Computed values

[PET-MAD-S 1.6 (machine-learned potential)] InGa₅AlAs₇ (space group R3m): heat of formation = -0.45 eV per atom